Relaxed structures from a DFT study of Sr on C's site in SiC (P63mc)

They can include metastable forms and reference structures, such as a clean host or a free molecule. Learned potentials proposed many of the starting structures, and made any amorphous part.

A periodic cell (C47Si48Sr, charge -1, net moment 1 μB), relaxed in HSE06 with forces of up to 0.17 eV/Å left:
96
Lattice="0 0 10.0772 9.2335 5.3309 0 0 10.6619 0" pbc="T T T"
Si 3.083 5.352 0.006
Si 1.552 8.012 0.003
Si 6.149 10.682 0.005
Si 7.685 13.343 0.003
C 4.535 2.62 1.834
C 6.142 5.357 1.826
C 4.704 7.953 1.831
C 3.083 10.696 1.828
C 1.562 2.733 1.858
C 3.082 5.327 1.881
C 1.564 7.9 1.881
C 7.669 8.06 1.855
C 9.231 10.638 1.875
C 6.138 10.658 1.878
C 7.674 13.235 1.881
Sr 0.009 9.846 2.215
Si 9.232 7.239 2.43
Si 3.034 1.763 2.482
Si 4.587 4.386 2.512
Si 1.556 4.47 2.503
Si 0.001 7.031 2.524
Si 3.161 7.095 2.53
Si 6.198 7.091 2.48
Si 4.635 9.715 2.515
Si 7.668 9.797 2.501
Si 6.07 12.426 2.53
Si 6.833 3.971 2.839
Si 2.403 9.302 2.843
C 0.001 1.801 4.382
C 3.066 1.775 4.391
C 4.577 4.449 4.424
C 1.53 4.456 4.397
C 0.001 7.114 4.423
C 3.087 7.085 4.436
C 6.169 7.103 4.391
C 1.565 9.758 4.448
C 4.657 9.781 4.426
C 7.699 9.786 4.396
C 6.146 12.415 4.436
C 7.669 15.088 4.446
Si 0 0.032 5.03
Si 1.535 2.683 5.002
Si 4.608 2.669 5.027
Si 0 5.329 5.032
Si 4.628 7.999 5.025
Si 7.702 8.012 5.001
Si 3.06 5.326 5.056
Si 6.119 5.343 5.055
Si 1.55 7.971 5.082
Si 3.117 10.676 5.055
Si 6.173 10.658 5.056
Si 7.685 13.302 5.082
C 0 0.017 6.909
C 1.542 2.694 6.885
C 4.612 2.675 6.918
C 0 5.344 6.922
C 3.065 5.344 6.935
C 6.135 5.339 6.919
C 4.623 8.006 6.917
C 7.694 8.023 6.884
C 3.099 10.67 6.919
C 6.17 10.675 6.935
C 1.538 8.003 6.955
C 7.698 13.334 6.955
Si 1.568 0.927 7.497
Si 0.001 3.565 7.536
Si 3.078 3.572 7.546
Si 7.668 6.257 7.498
Si 6.16 8.903 7.546
Si 6.148 3.563 7.559
Si 1.536 6.224 7.574
Si 4.604 6.233 7.556
Si 0.002 8.905 7.577
Si 3.088 8.894 7.559
Si 4.632 11.564 7.555
Si 7.7 11.555 7.574
C 1.599 0.964 9.353
C 0.002 3.571 9.431
C 3.082 3.592 9.426
C 6.149 3.565 9.449
C 4.612 6.234 9.432
C 7.636 6.293 9.355
C 3.088 8.898 9.449
C 6.155 8.921 9.423
C 4.624 11.565 9.43
C 1.533 6.238 9.455
C 0.003 8.952 9.481
C 7.702 11.568 9.456
Si 0.001 0.201 9.88
Si 1.559 2.707 10.055
Si 4.59 2.669 10.062
Si 6.154 5.35 10.05
Si 4.644 8.002 10.061
Si 7.676 8.038 10.053
Si 3.078 10.685 10.052
Si 9.232 10.674 10.072

A periodic cell (C47Si48Sr, charge -2), relaxed in HSE06 with forces of up to 0.18 eV/Å left:
96
Lattice="0 0 10.0772 9.2335 5.3309 0 0 10.6619 0" pbc="T T T"
Si -0.001 5.336 0
Si 3.085 5.346 0.016
Si 6.146 10.677 0.014
C 6.143 5.355 1.818
C 4.708 7.944 1.835
C 3.083 10.692 1.82
C 4.531 13.271 1.837
C 1.541 2.713 1.876
C 3.088 5.317 1.889
C 1.576 7.88 1.873
C 7.689 8.042 1.871
C 6.134 10.649 1.885
C 9.232 10.631 1.88
C 7.664 13.216 1.873
Sr 0.009 9.797 2.105
Si 3.017 1.758 2.483
Si 4.6 4.377 2.511
Si 1.553 4.452 2.504
Si 0.002 7.027 2.524
Si 3.165 7.09 2.532
Si 6.215 7.087 2.48
Si 9.229 7.143 2.525
Si 4.624 9.707 2.515
Si 7.672 9.781 2.502
Si 6.069 12.423 2.531
Si 6.848 3.975 2.828
Si 2.392 9.302 2.834
C 3.059 1.786 4.396
C 7.673 4.441 4.431
C 1.536 4.475 4.4
C 4.578 4.457 4.423
C 0.001 7.119 4.422
C 3.091 7.093 4.44
C 6.175 7.115 4.394
C 1.56 9.772 4.432
C 4.657 9.79 4.425
C 7.693 9.806 4.398
C 6.143 12.425 4.438
C 0 1.875 4.468
Si 1.532 2.712 5.028
Si 4.603 2.676 5.026
Si 0 5.336 5.033
Si 6.125 5.35 5.046
Si 9.232 5.401 4.98
Si 4.633 8.006 5.024
Si 7.702 8.043 5.027
Si 3.11 10.683 5.047
Si 3.063 5.336 5.06
Si 1.548 7.985 5.074
Si 6.171 10.669 5.06
Si 7.688 13.318 5.074
C 0 0.02 6.88
C 1.551 2.708 6.903
C 4.611 2.678 6.919
C 0 5.346 6.925
C 3.068 5.345 6.942
C 6.134 5.338 6.908
C 1.54 8.004 6.946
C 4.625 8.009 6.919
C 7.684 8.039 6.9
C 3.099 10.67 6.91
C 6.168 10.678 6.941
C 7.697 13.336 6.946
Si 1.565 0.929 7.485
Si 0.001 3.566 7.544
Si 7.67 6.261 7.482
Si 3.079 3.574 7.564
Si 6.15 3.565 7.553
Si 1.536 6.227 7.574
Si 4.608 6.235 7.556
Si 0.003 8.913 7.567
Si 3.087 8.897 7.553
Si 6.158 8.905 7.562
Si 4.628 11.566 7.556
Si 7.701 11.558 7.574
C 1.607 0.965 9.327
C 7.625 6.297 9.323
C 0.001 3.566 9.438
C 3.08 3.588 9.442
C 6.149 3.562 9.444
C 4.611 6.23 9.432
C 3.088 8.895 9.444
C 6.157 8.918 9.439
C 4.624 11.561 9.43
C 1.535 6.227 9.455
C 0.004 8.932 9.455
C 7.7 11.558 9.455
Si 9.229 5.538 9.88
Si 6.164 5.352 10.043
Si 3.068 10.686 10.044
Si 1.55 2.688 10.073
Si 4.59 2.666 10.067
Si 1.548 8.003 10.071
Si 4.643 7.998 10.065
Si 7.683 8.02 10.07
Si 7.689 13.334 10.071

A periodic cell (C47Si48Sr, charge +2, net moment 2 μB), relaxed in HSE06 with forces of up to 0.26 eV/Å left:
96
Lattice="0 0 10.0772 9.2335 5.3309 0 0 10.6619 0" pbc="T T T"
Si -0.001 5.34 0.012
Si 3.093 5.334 0.014
Si 6.159 5.306 0.009
Si 1.554 7.98 0.019
Si 4.616 7.984 0.021
Si 3.073 10.638 0.011
Si 6.14 10.664 0.015
Si 4.617 13.314 0.021
Si 7.679 13.311 0.02
Sr 9.215 5.979 1.345
C 1.556 2.7 1.884
C 0 5.327 1.886
C 3.125 5.328 1.887
C 6.198 5.316 1.906
C 1.559 7.912 1.902
C 4.626 7.981 1.901
C 7.674 8.033 1.882
C 3.035 10.647 1.907
C 6.105 10.656 1.887
C 7.673 13.244 1.903
C 4.607 13.312 1.901
Si 4.639 4.423 2.523
Si 1.585 4.508 2.516
Si 3.105 7.075 2.526
Si 6.16 7.097 2.542
Si 4.592 9.756 2.522
Si 7.644 9.84 2.516
Si 3.069 12.427 2.542
Si 6.125 12.406 2.527
Si 9.231 12.409 2.529
Si 1.585 9.611 2.66
Si 7.636 14.938 2.667
Si 9.232 7.993 2.921
C 1.549 4.438 4.418
C 4.611 4.42 4.413
C 3.088 7.081 4.417
C 6.157 7.086 4.432
C 4.618 9.75 4.413
C 7.681 9.77 4.418
C 3.074 12.417 4.433
C 6.142 12.413 4.418
C 9.231 12.423 4.425
C 9.232 7.106 4.517
C 1.567 9.723 4.529
C 7.661 15.052 4.532
Si 3.091 5.318 5.048
Si 4.612 7.98 5.043
Si 6.139 10.649 5.048
Si 9.232 10.65 5.044
Si 4.62 13.311 5.044
Si 9.232 15.946 5.021
Si 1.584 2.677 5.086
Si 6.124 5.305 5.051
Si 1.556 7.938 5.06
Si 7.647 8.008 5.085
Si 3.107 10.636 5.05
Si 7.675 13.268 5.062
C 1.56 2.694 6.94
C -0.001 5.314 6.933
C 3.084 5.319 6.936
C 6.113 5.31 6.923
C 1.566 7.937 6.932
C 4.61 7.984 6.934
C 7.673 8.025 6.938
C 3.12 10.641 6.923
C 6.147 10.65 6.936
C 4.622 13.315 6.935
C 7.666 13.267 6.933
C -0.001 10.641 7.052
Si 7.561 6.277 7.485
Si 0 8.695 7.495
Si 1.674 11.609 7.487
Si 0 3.556 7.564
Si 3.111 3.564 7.574
Si 1.548 6.174 7.58
Si 4.599 6.217 7.579
Si 3.082 8.866 7.573
Si 6.122 8.895 7.573
Si 4.635 11.547 7.579
Si 7.685 11.504 7.582
Si 6.151 14.196 7.573
Si 0 10.61 8.989
C 1.562 0.904 9.372
C 7.671 6.234 9.368
C 0.001 8.835 9.413
C 0.001 3.558 9.454
C 3.098 3.56 9.46
C 1.546 6.207 9.467
C 4.633 6.214 9.468
C 3.076 8.874 9.464
C 6.136 8.891 9.458
C 4.603 11.545 9.469
C 7.689 11.538 9.468
C 6.158 14.203 9.464
Si 1.558 2.711 10.047
Si 7.674 8.044 10.044

A periodic cell (C47Si48Sr, charge +6), relaxed in DD-RSH-CAM:
96
Lattice="0 0 10.0772 9.2335 5.3309 0 0 10.6619 0" pbc="T T T"
Sr 9.214 15.977 1.488
C 1.538 2.653 1.888
C 4.599 2.655 1.894
C 3.078 5.332 1.861
C 6.169 5.334 1.888
C 0 5.352 1.893
C 1.526 8.008 1.889
C 4.634 7.986 1.893
C 7.698 7.979 1.888
C 3.066 10.667 1.888
C 6.157 10.661 1.862
C 7.703 13.337 1.889
Si 4.544 4.42 2.529
Si 1.554 4.516 2.53
Si 3.129 7.058 2.53
Si 4.688 9.75 2.53
Si 7.678 9.843 2.53
Si 6.099 12.387 2.529
Si 3.079 1.778 2.571
Si 6.151 7.108 2.57
Si 9.231 12.436 2.571
Si 0.002 2.403 2.797
Si 7.137 4.121 2.805
Si 2.084 9.461 2.798
C 3.082 1.78 4.441
C 1.538 4.446 4.411
C 4.614 4.439 4.411
C -0.001 7.102 4.441
C 3.081 7.107 4.411
C 6.15 7.11 4.44
C 4.619 9.771 4.411
C 7.696 9.777 4.411
C 6.151 12.439 4.411
C 0 1.794 4.487
C 7.679 4.434 4.489
C 1.554 9.765 4.488
Si 0.001 0 5.058
Si 1.592 2.7 5.083
Si 4.623 2.669 5.063
Si 0 5.324 5.062
Si 3.079 5.332 5.055
Si 6.1 5.36 5.085
Si 1.542 7.934 5.083
Si 4.611 8 5.062
Si 7.643 8.03 5.083
Si 3.134 10.691 5.083
Si 6.157 10.662 5.055
Si 7.692 13.265 5.085
C 1.552 2.704 6.934
C 4.619 2.666 6.937
C 0.001 5.329 6.936
C 3.078 5.331 6.933
C 6.116 5.322 6.935
C 1.566 7.967 6.934
C 4.615 7.998 6.936
C 7.683 8.034 6.934
C 3.119 10.653 6.934
C 6.157 10.662 6.933
C 7.668 13.297 6.935
C 0.001 0 7.024
Si 1.682 0.97 7.496
Si 7.556 6.299 7.496
Si 0.001 8.724 7.496
Si 6.141 3.545 7.567
Si 0.002 3.571 7.568
Si 3.103 3.573 7.572
Si 1.544 6.191 7.572
Si 4.59 6.231 7.572
Si 3.094 8.877 7.568
Si 6.134 8.903 7.572
Si 7.692 11.521 7.572
Si 4.646 11.561 7.572
Si 0.003 0.002 8.974
C 1.552 0.896 9.418
C 7.686 6.226 9.417
C 0.001 8.874 9.417
C 6.144 3.547 9.456
C 0.002 3.569 9.457
C 3.075 3.552 9.463
C 1.541 6.227 9.463
C 4.624 6.218 9.463
C 3.092 8.879 9.457
C 6.163 8.882 9.463
C 4.614 11.548 9.463
C 7.697 11.557 9.463
Si 1.526 2.693 10.046
Si 6.139 5.304 10.045
Si 1.57 7.996 10.045
Si 7.71 8.023 10.045
Si 3.095 10.637 10.046
Si 7.663 13.326 10.045
Si 4.602 2.657 10.073
Si 0.001 5.348 10.074
Si 3.078 5.332 10.051
Si 4.632 7.989 10.074
Si 6.157 10.662 10.051

A periodic cell (C47Si48Sr, charge +5, net moment 1 μB), relaxed in DD-RSH-CAM with forces of up to 0.11 eV/Å left:
96
Lattice="0 0 10.0772 9.2335 5.3309 0 0 10.6619 0" pbc="T T T"
Si 4.604 2.658 0.001
Si 0.001 5.347 0.001
Si 4.631 7.989 0.001
Sr 0.001 10.659 1.504
C 1.548 2.656 1.884
C 4.602 2.657 1.893
C 0 5.346 1.893
C 3.077 5.333 1.867
C 6.16 5.339 1.884
C 1.523 7.992 1.882
C 4.63 7.988 1.893
C 7.684 7.984 1.882
C 3.075 10.676 1.883
C 6.157 10.659 1.867
C 7.704 13.327 1.885
Si 4.552 4.424 2.527
Si 1.552 4.502 2.528
Si 3.117 7.065 2.527
Si 4.675 9.756 2.528
Si 7.678 9.829 2.527
Si 6.106 12.392 2.527
Si 3.081 1.779 2.56
Si 6.149 7.11 2.559
Si 9.232 12.432 2.559
Si -0.001 2.425 2.798
Si 7.127 4.115 2.802
Si 2.102 9.448 2.799
C 3.081 1.779 4.436
C 1.54 4.446 4.413
C 4.613 4.441 4.411
C 0 7.104 4.435
C 3.08 7.105 4.411
C 6.152 7.11 4.434
C 4.62 9.772 4.413
C 7.694 9.777 4.411
C 6.153 12.437 4.412
C 0.001 1.798 4.494
C 7.675 4.431 4.492
C 1.558 9.764 4.495
Si 0.001 0 5.051
Si 1.587 2.698 5.082
Si 4.623 2.669 5.056
Si 0.001 5.324 5.056
Si 3.078 5.331 5.054
Si 6.103 5.358 5.081
Si 1.544 7.94 5.081
Si 4.611 8 5.056
Si 7.648 8.028 5.08
Si 3.13 10.687 5.082
Si 6.156 10.661 5.054
Si 7.692 13.268 5.082
C 1.554 2.703 6.937
C 4.62 2.667 6.935
C 0 5.327 6.934
C 3.078 5.33 6.934
C 6.116 5.324 6.935
C 1.565 7.965 6.936
C 4.614 7.998 6.934
C 7.681 8.034 6.935
C 3.118 10.656 6.937
C 6.155 10.662 6.934
C 7.669 13.296 6.935
C 9.232 5.33 7.028
Si 1.677 0.968 7.498
Si 7.559 6.298 7.498
Si 0.001 8.728 7.498
Si 6.143 3.546 7.568
Si 0.001 3.57 7.569
Si 3.103 3.573 7.573
Si 1.544 6.189 7.573
Si 4.589 6.232 7.573
Si 3.092 8.878 7.569
Si 6.132 8.903 7.572
Si 7.692 11.52 7.573
Si 4.646 11.562 7.573
Si 0.001 0.001 8.985
C 1.552 0.896 9.416
C 7.685 6.226 9.415
C 0.001 8.873 9.415
C 6.147 3.549 9.457
C 0.002 3.566 9.459
C 3.077 3.554 9.463
C 1.541 6.224 9.462
C 4.622 6.219 9.462
C 3.089 8.88 9.459
C 6.16 8.884 9.462
C 4.616 11.55 9.463
C 7.697 11.555 9.462
Si 6.139 5.31 10.05
Si 1.53 2.69 10.051
Si 3.079 5.332 10.06
Si 1.565 7.993 10.051
Si 7.704 8.021 10.05
Si 3.095 10.642 10.051
Si 6.157 10.662 10.06
Si 7.668 13.324 10.05

A periodic cell (C47Si48Sr, charge +4), relaxed in DD-RSH-CAM with forces of up to 0.17 eV/Å left:
96
Lattice="0 0 10.0772 9.2335 5.3309 0 0 10.6619 0" pbc="T T T"
Si 1.547 2.686 0.009
Si 4.611 2.662 0.004
Si 0.011 5.338 0.014
Si 3.058 5.351 -0.001
Si 4.628 8.003 0.014
Si 3.099 10.659 0.009
Sr 8.639 4.989 1.317
C 1.617 2.72 1.902
C 4.646 2.682 1.9
C 6.101 5.302 1.903
C 0.006 5.352 1.899
C 3.025 5.403 1.879
C 7.777 7.88 1.906
C 4.638 7.991 1.899
C 1.48 8.126 1.907
C 6.19 10.578 1.879
C 3.164 10.704 1.902
C 7.642 13.294 1.903
Si 3.123 1.804 2.547
Si 1.542 4.492 2.531
Si 4.487 4.473 2.503
Si 3.07 7.169 2.53
Si 7.745 9.734 2.53
Si 4.66 9.752 2.531
Si 6.116 12.311 2.503
Si 6.165 7.092 2.56
Si 9.225 12.455 2.56
Si 0.178 1.901 2.703
Si 1.736 9.866 2.703
Si 6.924 3.997 2.934
C 3.097 1.788 4.434
C 4.64 4.444 4.399
C 1.561 4.462 4.417
C 0.02 7.119 4.44
C 3.099 7.124 4.412
C 6.176 7.12 4.439
C 4.645 9.783 4.417
C 7.719 9.783 4.412
C 6.168 12.458 4.398
C 0.035 1.817 4.538
C 7.683 4.436 4.51
C 1.59 9.784 4.538
Si 3.086 5.356 5.043
Si 6.181 10.656 5.043
Si 0.036 0.021 5.053
Si 1.593 2.713 5.078
Si 4.626 2.671 5.055
Si 0.023 5.332 5.053
Si 6.118 5.379 5.095
Si 1.575 7.982 5.06
Si 4.63 8.015 5.053
Si 7.7 8.035 5.06
Si 3.146 10.684 5.078
Si 7.718 13.271 5.095
C 1.577 2.72 6.94
C 4.631 2.674 6.935
C 0.016 5.332 6.938
C 3.09 5.342 6.929
C 6.117 5.332 6.938
C 1.579 7.974 6.926
C 4.626 8.009 6.938
C 7.696 8.041 6.926
C 3.144 10.668 6.939
C 6.172 10.666 6.929
C 7.677 13.293 6.938
C 0.011 0.006 7.041
Si 1.709 0.986 7.498
Si 7.568 6.307 7.486
Si 0.013 8.73 7.487
Si 0.017 3.569 7.576
Si 3.115 3.586 7.581
Si 6.152 3.551 7.559
Si 1.553 6.208 7.574
Si 4.591 6.246 7.571
Si 3.1 8.892 7.576
Si 6.153 8.902 7.574
Si 7.705 11.514 7.571
Si 4.664 11.566 7.581
Si 0.042 0.024 8.964
C 1.573 0.908 9.419
C 6.148 3.549 9.447
C 7.667 6.22 9.373
C 9.221 14.191 9.374
C 0.015 3.558 9.468
C 3.087 3.568 9.473
C 1.533 6.246 9.47
C 4.599 6.234 9.46
C 3.089 8.896 9.468
C 6.176 8.866 9.469
C 7.698 11.528 9.461
C 4.634 11.551 9.472
Si 6.091 5.312 10.03
Si 7.646 13.281 10.031
Si 1.552 8.027 10.074
Si 7.727 7.992 10.074
Si 6.163 10.634 10.076

A periodic cell (C47Si48Sr, charge +3, net moment 1 μB), relaxed in DD-RSH-CAM with forces of up to 0.19 eV/Å left:
96
Lattice="0 0 10.0772 9.2335 5.3309 0 0 10.6619 0" pbc="T T T"
Si 1.548 2.688 0.011
Si 4.609 2.661 0.009
Si 0.011 5.34 0.018
Si 3.062 5.351 0.01
Si 1.552 8.029 0
Si 4.63 8.002 0.018
Si 7.73 7.992 -0.001
Si 6.165 10.638 0.01
Si 3.102 10.659 0.011
Sr 8.628 4.981 1.318
C 1.611 2.721 1.902
C 4.624 2.67 1.885
C 0.011 5.35 1.901
C 6.107 5.323 1.881
C 3.038 5.395 1.887
C 7.78 7.889 1.907
C 4.638 7.996 1.9
C 1.49 8.124 1.909
C 6.189 10.593 1.887
C 3.161 10.698 1.903
C 7.664 13.288 1.882
Si 3.12 1.802 2.537
Si 1.549 4.493 2.532
Si 4.526 4.458 2.516
Si 6.169 7.09 2.548
Si 3.075 7.162 2.53
Si 7.741 9.742 2.53
Si 4.665 9.757 2.532
Si 6.123 12.352 2.516
Si 9.225 12.459 2.549
Si 0.177 1.895 2.699
Si 1.731 9.867 2.7
Si 6.912 3.991 2.928
C 3.095 1.787 4.429
C 1.553 4.462 4.419
C 4.611 4.455 4.416
C 0.015 7.12 4.434
C 3.095 7.123 4.414
C 6.174 7.115 4.434
C 4.641 9.776 4.419
C 7.716 9.78 4.414
C 6.164 12.427 4.417
C 0.035 1.816 4.535
C 7.691 4.44 4.519
C 1.59 9.784 4.536
Si 0.029 0.017 5.048
Si 4.631 2.673 5.048
Si 0.018 5.334 5.049
Si 4.629 8.009 5.049
Si 1.591 2.712 5.073
Si 3.079 5.353 5.051
Si 6.117 5.364 5.088
Si 1.571 7.981 5.055
Si 7.698 8.031 5.055
Si 3.145 10.684 5.073
Si 6.176 10.651 5.051
Si 7.705 13.277 5.088
C 1.577 2.719 6.937
C 4.631 2.673 6.935
C 0.014 5.332 6.937
C 3.082 5.346 6.938
C 6.116 5.334 6.939
C 1.577 7.975 6.923
C 4.625 8.008 6.937
C 7.695 8.039 6.923
C 3.144 10.668 6.937
C 6.171 10.658 6.938
C 7.677 13.291 6.939
C 0.014 0.008 7.041
Si 1.707 0.985 7.497
Si 7.572 6.303 7.484
Si 0.012 8.735 7.484
Si 0.016 3.569 7.574
Si 3.115 3.588 7.582
Si 6.153 3.552 7.561
Si 1.55 6.21 7.579
Si 4.59 6.244 7.572
Si 3.099 8.891 7.574
Si 6.153 8.899 7.579
Si 7.703 11.514 7.573
Si 4.665 11.565 7.581
Si 0.045 0.026 8.969
C 1.58 0.912 9.417
C 6.15 3.55 9.449
C 7.673 6.225 9.366
C 9.228 14.193 9.366
C 0.017 3.56 9.466
C 3.087 3.571 9.47
C 1.534 6.247 9.474
C 4.599 6.235 9.459
C 3.091 8.896 9.466
C 6.177 8.866 9.473
C 4.636 11.549 9.47
C 7.699 11.527 9.459
Si 6.095 5.319 10.036
Si 7.654 13.281 10.036

A periodic cell (C47Si48Sr, charge +2), relaxed in DD-RSH-CAM with forces of up to 0.18 eV/Å left:
96
Lattice="0 0 10.0772 9.2335 5.3309 0 0 10.6619 0" pbc="T T T"
Si 1.553 2.691 0.013
Si 4.606 2.659 0.009
Si 0.012 5.342 0.023
Si 3.068 5.351 0.023
Si 1.554 8.031 0.002
Si 4.632 8.002 0.022
Si 7.732 7.993 0.002
Si 6.168 10.644 0.023
Si 3.106 10.662 0.013
Sr 8.621 15.635 1.317
C 1.603 2.722 1.903
C 4.596 2.654 1.863
C 0.016 5.347 1.904
C 6.117 5.34 1.861
C 3.055 5.386 1.897
C 7.78 7.898 1.908
C 4.639 8.002 1.902
C 1.498 8.12 1.91
C 6.189 10.614 1.897
C 3.157 10.691 1.903
C 7.683 13.289 1.862
Si 3.114 1.799 2.526
Si 4.578 4.428 2.533
Si 1.558 4.495 2.532
Si 6.171 7.088 2.537
Si 3.081 7.153 2.529
Si 4.671 9.764 2.531
Si 7.735 9.752 2.529
Si 6.122 12.414 2.534
Si 9.225 12.461 2.537
Si 0.171 1.893 2.694
Si 1.728 9.861 2.696
Si 6.896 3.981 2.925
C 3.091 1.785 4.424
C 1.545 4.461 4.421
C 4.588 4.46 4.433
C 0.009 7.121 4.429
C 3.09 7.121 4.415
C 6.172 7.108 4.428
C 4.637 9.769 4.421
C 7.713 9.777 4.415
C 6.156 12.404 4.434
C 0.033 1.815 4.531
C 7.692 4.44 4.527
C 1.589 9.782 4.532
Si 0.025 0.014 5.045
Si 4.632 2.674 5.045
Si 0.011 5.336 5.045
Si 4.627 8.003 5.045
Si 7.694 8.027 5.05
Si 1.589 2.71 5.068
Si 6.115 5.349 5.083
Si 3.07 5.352 5.056
Si 1.566 7.979 5.05
Si 6.17 10.644 5.056
Si 3.142 10.682 5.068
Si 7.69 13.282 5.083
C 1.576 2.72 6.934
C 4.629 2.673 6.937
C 0.013 5.332 6.936
C 3.075 5.349 6.944
C 6.115 5.336 6.939
C 1.575 7.974 6.921
C 4.625 8.006 6.936
C 7.693 8.038 6.921
C 3.143 10.667 6.934
C 6.17 10.651 6.944
C 7.678 13.289 6.94
C 0.016 0.009 7.043
Si 1.706 0.985 7.496
Si 7.576 6.3 7.484
Si 0.011 8.742 7.484
Si 0.015 3.568 7.572
Si 3.114 3.59 7.582
Si 6.155 3.553 7.563
Si 1.548 6.211 7.585
Si 4.588 6.243 7.574
Si 3.098 8.89 7.572
Si 6.153 8.896 7.584
Si 7.701 11.514 7.574
Si 4.666 11.563 7.582
Si 0.051 0.03 8.982
C 1.59 0.918 9.414
C 6.153 3.552 9.448
C 7.679 6.232 9.359
C 0.003 8.865 9.357
C 0.019 3.562 9.465
C 3.087 3.576 9.466
C 1.536 6.248 9.479
C 4.599 6.239 9.457
C 3.094 8.897 9.465
C 6.179 8.868 9.477
C 4.64 11.547 9.467
C 7.703 11.525 9.458
Si 6.098 5.326 10.04
Si 7.662 13.28 10.04

A periodic cell (C47Si48Sr, charge +1, net moment 1 μB), relaxed in DD-RSH-CAM with forces of up to 0.26 eV/Å left:
96
Lattice="0 0 10.0772 9.2335 5.3309 0 0 10.6619 0" pbc="T T T"
Si 1.549 2.688 0.023
Si 4.604 2.658 0.014
Si 0.013 5.341 0.026
Si 3.075 5.344 0.029
Si 1.56 8.014 0.014
Si 4.632 8.003 0.026
Si 7.72 8.007 0.013
Si 3.103 10.659 0.023
Si 6.165 10.653 0.029
Sr 8.641 4.995 1.333
C 4.584 2.646 1.867
C 1.592 2.728 1.905
C 0.014 5.343 1.904
C 6.122 5.349 1.863
C 3.074 5.362 1.9
C 1.545 8.029 1.909
C 4.635 8.001 1.903
C 7.727 7.983 1.908
C 6.18 10.642 1.9
C 3.157 10.676 1.905
C 7.695 13.289 1.864
Si 3.089 1.783 2.522
Si 4.586 4.415 2.536
Si 1.56 4.485 2.528
Si 0.007 7.121 2.531
Si 3.09 7.123 2.524
Si 6.171 7.106 2.531
Si 4.664 9.769 2.528
Si 7.715 9.775 2.524
Si 6.117 12.426 2.536
Si 0.105 1.907 2.665
Si 1.701 9.799 2.664
Si 6.9 3.983 2.918
C 3.086 1.781 4.425
C 1.548 4.465 4.42
C 4.591 4.457 4.437
C 0.014 7.121 4.428
C 3.098 7.114 4.416
C 6.175 7.113 4.428
C 4.641 9.77 4.42
C 7.71 9.787 4.417
C 6.156 12.409 4.438
C 0.027 1.831 4.533
C 7.697 4.444 4.519
C 1.598 9.769 4.533
Si 0.035 0.02 5.009
Si 4.628 2.672 5.044
Si 0.013 5.338 5.042
Si 1.575 7.981 5.049
Si 4.629 8.003 5.042
Si 7.699 8.035 5.049
Si 1.578 2.711 5.06
Si 3.073 5.35 5.057
Si 6.121 5.352 5.078
Si 6.17 10.647 5.057
Si 3.137 10.672 5.059
Si 7.696 13.286 5.078
C 1.576 2.719 6.933
C 4.63 2.673 6.938
C 0.013 5.333 6.936
C 3.079 5.347 6.946
C 6.119 5.337 6.938
C 1.577 7.97 6.923
C 4.625 8.006 6.936
C 7.691 8.043 6.923
C 3.143 10.667 6.932
C 6.17 10.655 6.946
C 7.682 13.293 6.938
C 0.018 0.011 7.049
Si 1.701 0.982 7.496
Si 7.584 6.302 7.484
Si 0.017 8.747 7.485
Si 0.015 3.568 7.573
Si 3.112 3.587 7.583
Si 6.157 3.554 7.565
Si 1.55 6.208 7.585
Si 4.593 6.242 7.576
Si 3.097 8.89 7.573
Si 6.151 8.9 7.585
Si 7.703 11.518 7.577
Si 4.662 11.563 7.583
Si 0.051 0.029 8.997
C 1.593 0.92 9.413
C 7.68 6.242 9.362
C 0.012 8.861 9.363
C 0.016 3.562 9.465
C 3.087 3.572 9.466
C 6.155 3.553 9.451
C 1.541 6.237 9.475
C 4.605 6.237 9.459
C 3.092 8.894 9.465
C 6.172 8.879 9.474
C 4.637 11.549 9.466
C 7.704 11.531 9.46
Si 6.112 5.33 10.048
Si 7.673 13.291 10.049
